Computed values

formula	system	functional	W-O distance (bond to the leaving group) [Å]	magnitude of the imaginary frequency [cm-1]
TS2 structure on the W–O cleavage pathway of WO2(OH)-OWO2OH (a molecular model of WO3) reacting with HF in water	no further explicit waters, etchant at 1 mol/L, a path on which the metal first binds the new group; at this point: W-O breaks	B3LYP-D4/C-PCM	2.909	62